compound & case & method & remark & ¹⁷O C_Q [MHz] & electric field gradient asymmetry parameter \\
\hline
amorphous InGaZnO4 (cooled at 270 K/ps) & O atom (bonded to 1 In, 2 Ga and 1 Zn; 3.88 Å from the defect) at an O vacancy (charge 0; the missing O was bonded to 2 In and 1 Ga; nearest metals In at 1.7 Å, In at 1.8 Å, Ga at 2.4 Å, Ga at 3.5 Å and In at 3.7 Å) & r2SCAN meta-GGA & such values missed their lab check; a learned potential made the glass; includes a lasting rearrangement of the glass & -2.85 & 0.19 \\